Computed values

We ran RPBE ΔSCF on r2SCAN+rVV10 geometries on a Cl atom (in ClSi; bonded to Si) of reacted SiH3Cl (split into ClSi (on Ir and O), 2 × H (on Ir) and OH (with O from the slab, with no bond to the surface)) on p(2×2)-O/Ir(111) (0.25 ML, fcc hollow) (θ = 0.98 nm⁻²) (remark: not checked against measurements; other products may be lower) and found that its core-level Cl 2p3/2 binding-energy shift (relative to Cl bonded to Si in gaseous SiH3Cl, after adding the adsorbate-free surface's work function) is -1.95 eV.
When the aqueous conversion of [Co(H3SiO4)(OH)(H2O)4] (octahedral, quartet, ligand bound by 1 O, protonated at O ×3) to [Co(H3SiO4)(OH)(H2O)2] (tetrahedral, quartet, ligand bound by 1 O, protonated at O ×3) (balanced by liquid water; ligand, in any protonation state: silicate) is calculated with PBE0-D3(BJ)/SMD//B3LYP-D4 with no outer waters (remark: not checked against measurements), the standard Gibbs energy change at 25 °C is -6.0 kJ/mol.
When cleavage of hydrogen from surface-bound N(CH3)2, with CH3NCH2 and H both staying adsorbed, on tetragonal MoSi2(112) terminated by silicon is calculated with r2SCAN+rVV10//rev-vdW-DF2 (remark: the same calculation in rev-vdW-DF2 missed its lab check), the activation barrier from the adsorbed reactant is 1.20 eV.
When the conversion of surface-bound RuF5 and Si(CH3)3 into surface-bound RuF4 and SiF(CH3)3 on Ru(0001) is calculated with rev-vdW-DF2 (remark: this method puts whole depositions too far uphill), the reaction energy (each species adsorbed separately) is -0.61 eV.
We ran r2SCAN on a metal with a share of the trapped electrons at an O vacancy holding one H (charge -1; with two electrons trapped on metals) in amorphous InGaZnO4 (cooled at 270 K/ps) (remark: such values missed their lab check, which had only other elements; a learned potential made the glass; most sites may ionize in a larger cell; some sites aren't minima in HSE06; most sites include a lasting rearrangement of the glass; most sites are probably less stable than at charge +1) and found that its size of the quadrupole coupling C_Q of ¹¹⁵In (mean over 25 sites where that is In) is 313 MHz, its size of the quadrupole coupling C_Q of ¹¹⁵In (lowest of 25 sites where that is In) is 99 MHz, its size of the quadrupole coupling C_Q of ¹¹⁵In (highest of 25 sites where that is In) is 566 MHz, its scatter (1σ) of the size of the quadrupole coupling C_Q of ¹¹⁵In (over 25 sites where that is In) is 114 MHz, its size of the quadrupole coupling C_Q of ¹¹⁵In (mean over the 9 sites where it's bonded to 3 O) is 344 MHz and its size of the quadrupole coupling C_Q of ¹¹⁵In (mean over the 8 sites where it's bonded to 4 O) is 268 MHz.
When CH3C(C)CH(ads) on TaSi2(10-12) with Si termination is calculated with rev-vdW-DF2 (remark: this method missed its lab check), the formation energy (against CH4(g) and H2(g)) is 2.98 eV.
We ran transition-state theory on r2SCAN+rVV10 on one CH4 molecule in hydrogenated amorphous silicon (a-Si:H) containing 10% hydrogen (H12Si108 supercell) (passing through the 11-membered silicon ring at one cell's bottleneck, centered 0.84 Å from the nearest atom of the glass before gas insertion, closest approach H to H 1.86 Å) (remark: not checked against measurements; a learned potential made the glass; uncertain by an order of magnitude or more; a real film may be far more permeable) and found that its log10 of the permeability in mol/(m s Pa) (that cell's, dilute gas, 25 °C) is -74.7, its log10 of the permeability in mol/(m s Pa) (that cell's, dilute gas, 200 °C) is -52.7 and its log10 of the permeability in mol/(m s Pa) (that cell's, dilute gas, 400 °C) is -41.6.
When the reaction [C4H10O3Si]H* + RuO4 → [C4H10O3Si]RuO3(OH)* at a full inhibitor layer of butyltrihydroxysilane (bound by Si(nBu)(OH)3 → SiC4H11O3* + H*; 2.8 per nm²), less one molecule per cell, on methylated amorphous SiO2 as a model for SiOCH, with 2.8 Si–CH3 nm⁻² and 1.4 OH nm⁻² (at a gas pressure of 10 Pa, in a 1.45 nm² simulation cell) is calculated with transition-state theory on r2SCAN+rVV10 (remark: not checked against measurements; an unconfirmed saddle; one patch of a glass that a learned potential made; the product can fall back, so it assumes a further step that takes 1 s; the slab may have a lower form; with estimated vibrations), the log10 of the net rate per site in s⁻¹, ignoring competing reactions (150 °C) is -17.2, the log10 of the net rate per site in s⁻¹, ignoring competing reactions (250 °C) is -16.4 and the log10 of the net rate per site in s⁻¹, ignoring competing reactions (350 °C) is -15.8.
We ran HSE06 on r2SCAN geometries on an In atom (bonded to 5 O; 3.90 Å from the defect) at an O vacancy (charge +2; the missing O was bonded to 1 In, 1 Ga and 1 Zn; nearest metals Zn at 2.4 Å, Ga at 2.7 Å, In at 2.8 Å, Zn at 3.2 Å and Zn at 3.3 Å) in amorphous multicomponent oxide with In, Ga and Zn cations in a mole ratio of 5:1:6 (remark: such values missed their lab check, which had only other elements; a learned potential made the glass) and found that its quadrupole coupling C_Q of ¹¹⁵In is -273 MHz.
We ran LDA on wurtzite-type ZnO with lithium substituted on 16.7% and boron on 16.7% of the cation sites (no applied stress, one SQS realization with cell contents Zn32Li8B8O48, uniformly poled (one domain)) (remark: the same calculation in r2SCAN+rVV10 missed its lab check) and found that its piezoelectric constant d33 is 14.1 pm/V, its piezoelectric constant d31 is -6.3 pm/V, its piezoelectric constant d15 is -9.9 pm/V and its piezoelectric constant d33,f of a clamped film (along c) is 7.57 pm/V.
When the band of the scissor of NH2 bonded to Hf and Si (one mode per cell) at the reacting site after the step N-H* + HfCl4 → N-HfCl3* + HCl on 2×1-reconstructed (100) face of silicon with each row consisting of identically oriented NH2–Si–Si–H dimers (supercell cross-section 1.2 nm²) is calculated with PBEsol (remark: the product may have lower forms), the harmonic wavenumber is 1463 cm-1.
When an N atom (in C2H6N; bonded to 2 C, and to Al of the surface) of the adsorbed product of the step Hf(NMe2)4 → Hf(NMe2)3* + NMe2* on bare AlN(10-10) (coverage 1.08 per nm²) is calculated with r2SCAN ΔSCF on r2SCAN+rVV10 geometries (remark: its lab check passed, but had no case like this; the product may have lower forms), the core-level N 1s binding energy (from the vacuum level of the adsorbate-free surface, calibrated to one measured line) is 402.75 eV, the core-level N 1s binding-energy shift (relative to the substrate's own line) is 1.64 eV, the initial-state part of the N 1s shift (relative to the substrate's own line) is 1.21 eV and the final-state (screening) part of the N 1s shift (relative to the substrate's own line) is 0.43 eV.
When SnO2:W (P42/mnm, 3.12% of Sn sites, [W] = 8.6×10²⁰ cm⁻³) (periodic charge-neutral doping, pristine r2SCAN lattice constants, SOC not included) is calculated with r2SCAN (remark: not checked against measurements), the calculated mean energy of the majority-spin W d level in the gap (above the valence band edge) is 1.57 eV, the calculated bottom of the majority-spin W d level in the gap (above the valence band edge) is 1.55 eV, the calculated top of the majority-spin W d level in the gap (above the valence band edge) is 1.58 eV, the filling of the majority-spin W d level in the gap is 100 % and the share on W of the majority-spin W d level in the gap is 70 %.
When Ir in place of one Ni atom 1.7 Å below the Ni/Si-terminated NiSi(111) surface (axes b < a < c) is calculated with rev-vdW-DF2, the height of Ir above the clean surface's top atoms is -1.52 Å, the displacement of Ir from the lattice site is 0.18 Å, the distance from Ir to the nearest Si is 2.34 Å, the distance from Ir to the nearest Ni is 2.71 Å, the Bader charge of Ir is -1.56 e and the largest displacement of a host atom is 0.31 Å.
When a substitutional silver impurity at the silicon site (Ag_Si) in β-Si3N4 (P63/m) (total magnetic moment 4 μB for q = +1 and 3 μB for q = 0) is calculated with HSE06 (remark: the spin is unsure; such barriers missed their lab check, and real ones can be far lower), the classical capture barrier from the configuration-coordinate curves (hole capture at charge 0) is 0.05 eV and the Marcus capture barrier (hole capture at charge 0) is 0.05 eV.
We ran RPBE//rev-vdW-DF2 on CH3NH(ads) → CH2NH(ads) + H(ads) on the Rh(111) surface and found that its activation barrier from the adsorbed reactant is 0.74 eV.
We ran LC-ωPBE-D3(BJ)/SMD//B3LYP-D4 with no outer waters on [Al(H2O)6]³⁺(aq) + C6H8N3O2⁻(aq) ⇌ [Al(C6H8N3O2)(H2O)3]²⁺(aq) + 3 H2O (ligand, in any protonation state: L-histidinate) (remark: the same calculation in ωB97M-V/SMD missed its lab check; the method's mean absolute error on like measurements is 8.8 log units) and found that its log10 of the binding constant at 25 °C is 29.7.
We ran r2SCAN on a Zn atom (bonded to 4 O at 1.90 to 2.09 Å) in amorphous multicomponent oxide with In, Ga and Zn cations in a mole ratio of 1:1:4 (no defects, quench #1) (remark: such values missed their lab check; a learned potential made the glass; the sign means little, as η is near 1) and found that its quadrupole coupling C_Q of ⁶⁷Zn is 22.0 MHz and its field-gradient asymmetry η is 0.97.
We ran LDA on r2SCAN+rVV10 geometries on a shorted capacitor of polar (Pca21) Hf0.5Zr0.5O2 (001) between Mo(110) electrodes (8 cation planes thick, ordered alloy, bcc Mo strained to fit the film, abrupt single-domain model, polarization counted from cubic fluorite, with 1/2 O removed and 1/2 F added for each outermost cation at its top interface, polarized away from the top interface) (remark: not checked against measurements) and found that its shift of the top interface's electron barrier from the stoichiometric interface's is -0.07 eV.
When the gas-phase reaction HfCp2Me2 + H2O → HfCp2Me(OH) + CH4 is calculated with ωB97M(2)//PBE0-D3(BJ) (remark: not checked against measurements; the barrier from the reactants' complex may be much higher), the activation enthalpy at 298 K (one step, from separated reactants) is 37.1 kJ/mol.
When the reaction SiH2(OSiH3)(g) + e⁻ → SiH2⁺(g) + SiH3O(g) + 2e⁻ is calculated with ωB97M-V//ωB97X-D3(BJ) (remark: not checked against measurements), the thermochemical threshold energy at 0 K is 13.37 eV.
We ran rev-vdW-DF2 on the IrSi(011) slab with one Ni atom substituted at the Ir site 3.5 Å below its Si-terminated surface (indices refer to a cell with b < a < c) (remark: this method missed its lab check on pure metals) and found that its substitution energy (Ni taken from ferromagnetic solid Ni, Ir returned to solid Ir) is 0.00 eV.
When oxygen vacancy in amorphous In–Ga–Zn–O (In:Ga:Zn = 1:2:1) (S8 (171-atom structural model)) is calculated with DD-PBE0 + transition-state theory with r2SCAN prefactors (remark: a learned potential made the glass; not checked against measurements; corrected for the glass's own relaxation), the log10 of the defect's diffusivity in cm²/s (charge +2, at 100 °C) is -19.4, the log10 of the defect's diffusivity in cm²/s (charge +2, at 200 °C) is -15.6, the log10 of the defect's diffusivity in cm²/s (charge +2, at 300 °C) is -13.2 and the log10 of the defect's diffusivity in cm²/s (charge +2, at 400 °C) is -11.5.
We ran r2SCAN with HSE06 band edges on a chromium interstitial (Cr_i) in monoclinic ZrO2 (P21/c) (dopant-favourable growth limit, μ_Cr − μ_Cr(elemental) = 0 eV) (remark: a lower state may be missing; the defect may not keep this charge in a larger cell; an unsure finite-size correction; not checked against measurements) and found that its formation energy with Fermi level at valence band top (charge +6) is -8.39 eV.
We ran PBEsol ΔSCF on r2SCAN+rVV10 geometries on an N atom (in C8H24N4Ta; bonded to 2 C and Ta; N-C 1.44 to 1.45 Å, N-Ta 2.03 Å) of reacted Ta(NMe2)5 (split into C8H24N4Ta (on Si and Ti) and C2H6N (on Ti)) on clean C54-TiSi2(001) slab (θ = 0.64 nm⁻²) (remark: its lab check passed, but had no case like this; the thin slab distorts; the surface is metastable, as it has a lower form; other products may be lower) and found that its core-level N 1s binding energy (from the Fermi level, calibrated to one measured line) is 398.25 eV.
When polar orthorhombic Hf0.5Zr0.5O2 (space group 29) with cation-site Sr at 3.12% and compensating O vacancies on 1.56% of the O sublattice (relaxed lattice parameters and positions (zero stress), one Zr16Hf15SrO63 SQS, no configurational averaging) is calculated with LDA (remark: not checked against measurements), the Hill bulk modulus is 220 GPa and the Hill shear modulus is 107 GPa.
When dicarbonyl(methylcyclopentadienyl)(nitrosyl)molybdenum adsorbed on a full inhibitor layer of acetic acid (bound by AcOH + OH* → C2H3O2* + H2O; 5.4 per nm²), less one molecule per cell, on amorphous Al2O3 with 7.2 OH per 100 Å² of surface (simulation cell cross-section 1.11 nm²) is calculated with transition-state theory on ωB97M-V//r2SCAN+rVV10 (remark: not checked against measurements; one patch of a glass that a learned potential made; the reference layer relaxed to a lower form; the slab has a lower form; with estimated vibrations), the Arrhenius activation energy of molecular desorption (250 °C) is 0.94 eV, the log10 of the rate constant of molecular desorption in s⁻¹ (150 °C) is 6.6, the log10 of the rate constant of molecular desorption in s⁻¹ (250 °C) is 8.8 and the log10 of the rate constant of molecular desorption in s⁻¹ (350 °C) is 10.2.
When polar orthorhombic (Pca21) ZrO2 with La on 6.25% of the cation sites and H on 3.12% of the anion sites (stress-free, one quasi-random Zr30La2O62H2 cell, single domain, axis 1 the long one and 3 along the polarization as counted from fluorite) is calculated with r2SCAN+rVV10, the clamped-ion piezoelectric constant e33 is 0.61 C/m², the internal-strain part of the piezoelectric constant e33 is -2.27 C/m² and the clamped-ion elastic constant C33 is 404 GPa.
We ran r2SCAN on gadolinium-doped wurtzite AlN (33.3% of cation sites) (relaxed lattice parameters and positions (zero stress), one Al32Gd16N48 SQS, no configurational averaging) and found that its static permittivity perpendicular to c (at fixed strain) is 10.87 and its static permittivity along c (at fixed strain) is 13.88.
We ran PBEsol on r2SCAN+rVV10 geometries on anatase-type TiO2 with Ti-site co-doping by 2 Y and 1 W per 8 formula units (lowest-energy configuration found, zero stress, space group P1, axes of the ideal anatase cell with a ≤ b) (remark: this method missed its lab check; the anatase cell is partly reconstructed) and found that its optical permittivity along a is 5.45, its optical permittivity along b is 5.66 and its optical permittivity along c is 4.99.
We ran LDA on r2SCAN+rVV10 geometries on a freestanding rutile-type SnO2 (P42/mnm) nanosheet with (100) faces and a thickness of 6 cation layers (cell: 2×1, cell area: 30 Å², HF uptake: 2 per face per cell) (remark: not checked against measurements) and found that its surface energy (mean of both faces, relative to the crystal and free HF at 0 K) is -0.72 J/m², its energy relative to the bulk rutile (P42/mnm) phase and free HF at 0 K is -226.4 meV per cation and its energy change from the bare film (per HF taken up, negative if favorable) is -2.137 eV.
When gaseous SiF2I2 (name: difluorodiiodosilane) is calculated with binary-encounter-Bethe (BEB) theory on Hartree-Fock orbitals with an ωB97M-V threshold (remark: not checked against measurements), the total electron-impact ionization cross section at 12 eV is 0.741 Å², the total electron-impact ionization cross section at 15 eV is 2.81 Å², the total electron-impact ionization cross section at 20 eV is 5.83 Å², the total electron-impact ionization cross section at 30 eV is 9.88 Å², the total electron-impact ionization cross section at 50 eV is 12.8 Å² and the total electron-impact ionization cross section at 70 eV is 13.2 Å².